rocksalt vanadium(IV) carbide was studied in WC, where its calculated band-gap energy equals 0.0 eV. In experiments on it, the band gap is 0 eV (NaCl type, a metal, no gap).